The mean line of the regular Si atoms inside the Si in a stack of (001)Si/SiO₂ structure (model no. 4) was studied in PBEsol on HSE06 geometries (remark: one small model of the interface; the frozen core made Si's shifts 12% too large in test molecules), where its site-to-site standard deviation of the initial-state Si 2p binding energy shift equals 0.10 eV.
The mean line of the regular Si atoms inside the amorphous SiO2 on the channel's lower face in a stack of HfO₂/SiO₂ on (001) Si₀.₅Ge₀.₅ coherently strained to silicon was studied in PBEsol on HSE06 geometries (remark: one small model of the interface; the alloy is an ordered stand-in; the frozen core made Si's shifts 12% too large in test molecules), where its site-to-site standard deviation of the initial-state Si 2p binding energy shift equals 0.54 eV.
The mean line of the regular Si atoms inside the Si in a stack of lanthanum-doped HfO₂/SiO₂ on (001) silicon was studied in PBEsol on HSE06 geometries (remark: one small model of the interface; the frozen core made Si's shifts 12% too large in test molecules), where its site-to-site standard deviation of the initial-state Si 2p binding energy shift equals 0.07 eV.
Within PBEsol on HSE06 geometries, the mean line of the regular Si atoms inside the amorphous SiO2 in a stack of nitrided SiO2 on Si0.75Ge0.25(110) strained to Si (remark: one small model of the interface; the frozen core made Si's shifts 12% too large in test molecules) is found to have a site-to-site standard deviation of the initial-state Si 2p binding energy shift of 0.16 eV.